Computed values

The etch step H2O2(g) → H2O (near the surface, with no covalent bond to it) + O (on the site's own Si and its neighbour Si), with the surface's Si-Si parted (the first reaction of H2O2 near the Si-Si back bond of (*O)(*Si)(*SiH)SiH; O inserted in one of its back bonds) on Si(100)-(2×1), with one H on each dimer atom (1.18 nm² cell) was studied in transition-state theory on HSE06-D3(BJ)//r²SCAN+rVV10 with a ωB97M-V cluster correction (remark: r2SCAN+rVV10 missed its lab check on barriers; another bond may react more easily), where its common logarithm of the reaction frequency per free site in s⁻¹ at 25 °C, gas supplied at 1 Torr equals -12.0, its common logarithm of the reaction frequency per free site in s⁻¹ at 250 °C, gas supplied at 1 Torr equals -5.9, its common logarithm of the reaction frequency per free site in s⁻¹ at 600 °C, gas supplied at 1 Torr equals -2.4, its log10 k (k in s⁻¹) at 25 °C, starting from the adsorbed state equals -6.5, its log10 k (k in s⁻¹) at 250 °C, starting from the adsorbed state equals 1.6 and its log10 k (k in s⁻¹) at 600 °C, starting from the adsorbed state equals 5.9.
Within transition-state theory on r²SCAN+rVV10, the etch step F2(g) → F (near the surface, with no covalent bond to it) + F (on the site's own Si), with none of the surface's bonds parted, where F isn't free, but shares its unpaired electron with O, 2.1 Å away (the first reaction of F2 near the Si-O back bond of (*O)3SiF) on hydroxylated low-cristobalite SiO$_2$(101) with 4.9 non-geminal silanols per nm² (periodic surface cell, 1.63 nm² in area) (remark: this method missed its lab check on barriers; a lower path may exist; a spin crossing wasn't calculated; another bond may react more easily) is found to have a common logarithm of the reaction frequency per free site in s⁻¹ at 25 °C, gas supplied at 1 Torr of -14.4, a common logarithm of the reaction frequency per free site in s⁻¹ at 250 °C, gas supplied at 1 Torr of -6.9, a common logarithm of the reaction frequency per free site in s⁻¹ at 600 °C, gas supplied at 1 Torr of -2.7, a log10 k (k in s⁻¹) at 25 °C, starting from the adsorbed state of -8.1 and a log10 k (k in s⁻¹) at 250 °C, starting from the adsorbed state of 0.5.